Simulation summary

formula, space group, theory, cell volume per atom [Å³/atom]
CdHg4Se5, Imm2, DFT-LDA, 28.2